| Crystal | Space group | Case | Functional | Remark | Result | experiment |
|---|---|---|---|---|---|---|
| Sc₂RuIr | Fm3̄m, no. 225 | - | r2SCAN with the coupling to phonons | - | r2SCAN Sommerfeld coefficient 4.89 mJ/(mol K²) | - |
| K₂Be₃As₃ | P6̄2m, no. 189 | - | r2SCAN+rVV10 | - | average volume per atom 24.9 A^3/atom | - |
| V3B4 | Immm | - | r²SCAN | - | vF (rms) 4.51 10⁵ m/s | - |
| Ag2YBiS4 | P3m1 | - | PBE, averaged at 300 K | - | avg. mh* 1.40 mₑ | - |
| Rb2AuP | Cmcm | - | r2SCAN+rVV10 | - | magnetic moment per atom 0.00 Bohr magnetons per atom | - |
| hexagonal LiZnSb | P63mc | temperature: 300 | r²SCAN | - | largest principal value of the r2SCAN BTE lattice thermal conductivity tensor at 300 K 2.38 W/(m·K); Tr(κL)/3 of the isotopically pure material at 300 K (BTE, r2SCAN functional) 2.16 W/(m·K); r2SCAN BTE 4ph share of heat-carrying phonon scattering at T = 300 K 18 %; κ-weighted median phonon MFP (r2SCAN, BTE, 300 K) 11.1 nm | - |
| YNiTe₄ | P4/nmm, no. 129 | - | r2SCAN+rVV10 | - | ΔEf -0.72 eV/atom | - |
| Mg6CoGe2H6 | P-3m1 | - | r²SCAN | the magnetic order is undecided | largest site-resolved magnetic moment 0.55 Bohr magnetons; magnetisation μ0M 0.05 T; absolute DOS spin polarization at EF 8 %; E(lowest non-FM order) − E(FM) 3 meV per magnetic atom | - |
| HgF2 | Fm-3m | - | r²SCAN | - | volumetric mass density 9.26 g cm⁻³; E_hull (compound itself excluded from the hull) -226 meV/atom | - |
| tetragonal SiS₂ | I4̄2d, no. 122 | - | PBEsol | - | magnetic moment per atom 0.00 Bohr magnetons per atom | - |
| Li2ZnSi2 | I41/amd | - | r²SCAN | - | average volume per atom 14.8 A^3/atom | - |
| Sn₂TeI₂ | R3̄m, no. 166 | - | DD-RSH-CAM with spin-orbit coupling | - | theoretical band-gap energy 1.08 eV | - |
| BaRh₃Be₂ | P6/mmm, no. 191 | - | PBE | - | ΔEf -0.36 eV/atom | - |
| Y₃Ru | Pnma, no. 62 | - | a learned potential, Reuss's bound at 300 K, on a structure that the potential relaxed and DFT didn't | - | Reuss bulk modulus at 300 K from a machine-learning interatomic potential 63.5 GPa | - |
| Sc3Be2Si2As | P-6m2 | - | r2SCAN+rVV10 | - | magnetic moment per atom 0.00 Bohr magnetons per atom | - |
| LiBF4 | C2221 | - | r²SCAN | - | volumetric mass density 2.01 g cm⁻³; E_hull (compound itself excluded from the hull) 11 meV/atom | LiBF4 (orthorhombic): density = 1.967 g/cm³ |